{"compound": "ZB GaAs", "system": "Se substitutional on As paired with a missing Ga atom (SeAs–VGa), charge -1, spin 1/2, about Cs symmetry, nucleus: As with 3 Ga at 2.43 to 2.47 Å, with the most spin, mean of 2 alike", "method": "r2SCAN on HSE06 geometries", "remark": "probably depends on the cell's size", "quadrupole coupling constant e²qQ/h of ⁷⁵As [MHz]": 38.2, "net spin within the atom's Voronoi cell [electrons]": 0.238}